Simulation summary

A film, in (001) orientation, of Ir$_2$NiGe$_4$ (thickness t ≈ 11 Å (ordered-cell indices), Ru substitution at the outermost Ir sites) was studied in HISS, where its theoretical electronic band gap equals 0.00 eV.
tetragonal K$_2$HgGeSe$_4$ (space group I-42m) was studied in GW (G0W0@PBEsol), where its theoretical electronic band gap equals 2.71 eV.
a hexagonal Mn$_3$Cu$_4$Ge$_2$(10-10) slab (space group P-62m) (slab thickness = 6.0 Å) was studied in GGA-PBEsol, where its theoretical electronic band gap equals 0.00 eV.
Within HISS, monoclinic MgCu$_2$SiSe$_3$Te (space group Cm) is found to have a theoretical electronic band gap of 2.26 eV.